Computed values

r2SCAN+U run on CeYbAl2O6 [Imm2] finished: avg. Bader charge (Ce) = 2.25 e, avg. Bader charge (Yb) = 2.02 e, avg. Bader charge (Al) = 2.60 e, avg. Bader charge (O) = -1.58 e
r2SCAN run on Hf2Ni4AlSi3 [P-4m2] finished: avg. Bader charge (Hf) = 1.77 e, avg. Bader charge (Ni) = -1.26 e, avg. Bader charge (Al) = 1.97 e, avg. Bader charge (Si) = -0.16 e
r2SCAN run on Hf6BP2 [P-62m] finished: avg. Bader charge (Hf) = 0.98 e, avg. Bader charge (B) = -1.93 e, avg. Bader charge (P) = -1.98 e
r2SCAN+rVV10 run on PbB2Br8 [C2/c] finished: avg. Bader charge (Pb) = 1.23 e, avg. Bader charge (B) = 1.51 e, avg. Bader charge (Br) = -0.53 e